Simulation summary

- BeSiP2 in I-42d, (100) surface: DFT (r2SCAN) surface energy 1.36 J/m2